Computed values

formula  symmetry  system  functional  distance from the Rh atom to its nearest neighbour, N (charge -1) [Å]  displacement of the Rh atom from the lattice site (charge -1) [Å]  distance from the Rh atom to its nearest neighbour, N (charge -3) [Å]  displacement of the Rh atom from the lattice site (charge -3) [Å]
YAl3N4 (yttrium aluminum nitride)  Cm  point defect Rh_Y, ordered alloy  r²SCAN  2.11  0.18  2.08  0.66